Compound  System  Method  Remark  Result
amorphous Si4O5N2 network  one Ar atom, bottleneck in one glass cell, saddle-point geometry, ring composition 6 Si + 1 N + 5 O, center-to-nearest-atom distance 1.97 Å in the unperturbed host, shortest contact r(Ar···O) = 2.54 Å  r²SCAN+rVV10  a learned potential made the glass  guest harm. vib. freq. (highest, glass fixed) 300 1/cm; 2nd highest harmonic eigenfrequency of the guest with the glass immobilised 220 1/cm
hydrogenated amorphous silicon carbonitride (SiCN:H) with 39% H (modelled as Si36N22C28H54)  one CO2 molecule, at one cell's lowest site, centred 1.87 Å from the nearest atom of the undisturbed glass, closest contact O to H 2.57 Å, at rest  r²SCAN+rVV10  the glass is a bond-switching model; for the intact gas, which may also react with the glass  7th highest guest harmonic frequency in the frozen-host approximation 80 1/cm; 8th highest guest harmonic frequency in the frozen-host approximation 50 1/cm; 9th highest guest harmonic frequency in the frozen-host approximation 40 1/cm
low-density amorphous SiO2  one Ne atom, saddle-point configuration at one amorphous cell's Si9O9 ring bottleneck, nearest atom 2.68 Å from the center in the gas-free matrix, minimum penetrant–matrix distance Ne–O 2.74 Å  r²SCAN+rVV10  the glass is a bond-switching model  guest harm. vib. freq. (highest, glass fixed) 140 1/cm; 2nd highest harmonic eigenfrequency of the guest with the glass immobilised 40 1/cm
hydrogenated amorphous carbon with 36 atomic percent hydrogen (simulated as C96H54)  one CH4 molecule, static, min.-energy site, 1 cell, d(center–nearest atom) = 2.32 Å in pristine glass, min. contact d(H···H) = 1.84 Å  r²SCAN+rVV10  the glass is a bond-switching model  13th highest guest harmonic frequency in the frozen-host approximation 250 1/cm; 14th highest guest harmonic frequency in the frozen-host approximation 200 1/cm; 15th highest guest harmonic frequency in the frozen-host approximation 160 1/cm
amorphous SiBCN network in which 8% of the atoms are hydrogen (simulation cell Si28B24N54C8H10)  one triplet O2 molecule, migration saddle point at a single cell's bottleneck, within a ring of 7 Si, 4 B and 11 N, nearest atom of the unperturbed glass 1.86 Å from the center, O–H the shortest contact at 2.14 Å  r²SCAN+rVV10  the glass is a bond-switching model; the search can miss sites where the gas takes an electron or reacts; for the intact gas, which may also react with the glass  guest harm. vib. freq. (highest, glass fixed) 1570 1/cm; 2nd highest harmonic eigenfrequency of the guest with the glass immobilised 280 1/cm; guest harm. vib. freq. (3rd highest, glass fixed) 260 1/cm; 4th highest guest harmonic frequency in the frozen-host approximation 170 1/cm; 5th highest guest harmonic frequency in the frozen-host approximation 130 1/cm
amorphous SiOCN network in which 11% of the atoms are hydrogen (simulation cell Si40O40N18C10H14)  one CH4 molecule, at one cell's bottleneck, in a ring of 11 Si, 2 C, 2 N and 7 O atoms, centred 2.29 Å from the nearest atom of the undisturbed glass, closest contact H to H 1.88 Å, at the transition state  r²SCAN+rVV10  the glass is a bond-switching model  guest harm. vib. freq. (highest, glass fixed) 3230 1/cm; 2nd highest harmonic eigenfrequency of the guest with the glass immobilised 3170 1/cm; guest harm. vib. freq. (3rd highest, glass fixed) 3140 1/cm; 4th highest guest harmonic frequency in the frozen-host approximation 3030 1/cm; 5th highest guest harmonic frequency in the frozen-host approximation 1580 1/cm; 6th highest guest harmonic frequency in the frozen-host approximation 1540 1/cm
Si32C16O48H32 supercell representing OSG (SiCOH) with one CH2 bridge per three oxygen bridges  one CO2 molecule, solute at rest in its lowest-energy site in one amorphous cell, centred 2.9 Å from the nearest atom of the solute-free host, minimum solute–host separation r(O–H) = 2.66 Å  r²SCAN+rVV10  the glass is a bond-switching model  7th highest guest harmonic frequency in the frozen-host approximation 50 1/cm; 8th highest guest harmonic frequency in the frozen-host approximation 50 1/cm
porous organosilica glass (SiCOH) with Me/Si = 2/3 (simulation cell: Si27C18O45H54)  one NH3 molecule, at the TS, bottleneck of one cell, d(center–nearest atom) = 2.65 Å in the unperturbed host, guest–host d_min = 2.60 Å for N···H  r²SCAN+rVV10  the glass is a bond-switching model  guest harm. vib. freq. (highest, glass fixed) 3570 1/cm; 2nd highest harmonic eigenfrequency of the guest with the glass immobilised 3560 1/cm; guest harm. vib. freq. (3rd highest, glass fixed) 3450 1/cm; 4th highest guest harmonic frequency in the frozen-host approximation 1650 1/cm; 5th highest guest harmonic frequency in the frozen-host approximation 1640 1/cm; 6th highest guest harmonic frequency in the frozen-host approximation 1060 1/cm